Calculated properties

[r2SCAN+U] LiGaCr4O8 (F-43m): net magnetic moment μ = 0.0 Bohr magnetons per atom
[DFT (r2SCAN)] Hf4CoP (P6222): mean atomic volume = 18 Å³ per atom
[an optimally tuned hybrid with spin-orbit coupling] orthorhombic CsBiOF₂ (Pnma): theoretical band-gap energy = 5.4 eV
[r2SCAN+rVV10] CaCdBi2 (I4/mmm): formation energy from the elements = -0.5 eV per atom